DFT results

oxygen vacancy (V_O) in amorphous indium zinc oxide with In:Zn = 1:3, 153-atom cell, configuration 2, Fermi energy at the conduction band edge, ½O2 reference; r²SCAN (remark: a learned potential made the glass; not checked against measurements); site-minimum formation energy, charge +2 1.48 eV; site-minimum formation energy, charge 0 2.95 eV